Calculated properties

Within DFT (LDA), Pd3CuGa2 (space group P4/mmm) (remark: doubtful: it includes the strain energy of another functional's geometry) is found to have an enthalpy of formation of -0.46 eV atom⁻¹.

Within hybrid DFT (HSE06), Cs incorporated on the Ba sublattice in Ba2MnO4 (space group No. 139) (1 out of 10) (remark: not the ground state) is found to have a N(E) within ~0.4 eV of E_F of 0.198 states/eV per atom, a DOS spin polarization near E_F of 50.79 %, a total magnetization of the cell of 14 μB and a maximum local spin moment of 2.745 μB.

Fe substituting for Ag in AgNCO (space group Cmcm) (1 in 8) was studied in revTPSS (remark: doubtful: it includes the strain energy of another functional's geometry), where its substitution energy E_sub equals 0.58 eV.

Within DFT (PBEsol), a neutral Sn-site vacancy in BaAlSnH (space group No. 156) (calculated in a cell of 36 atoms) (remark: doubtful) is found to have a total magnetization of the cell of 0.500 μB and a maximum local spin moment of 0.010 μB.

Within OFR2, NbAu2 (space group No. 139) is found to have an enthalpy of formation of -0.16 eV atom⁻¹.

A thin (110)-oriented layer of Fe4PtNi (~8 Å thick, indexed on the ordered crystal's axes, outermost Fe replaced by Cu) was studied in DFT (r2SCAN), where its work function φ equals 4.86 eV.

Within r2SCAN+SOC, HfTi2N(100) surface (space group No. 65) (film thickness 6.8 Å) is found to have a surface energy γ of 2.08 J/m².

NaCd4P3(11-20) surface (space group No. 166) (film thickness 4.3 Å) was studied in DFT (r2SCAN), where its surface energy γ equals 0.55 J/m².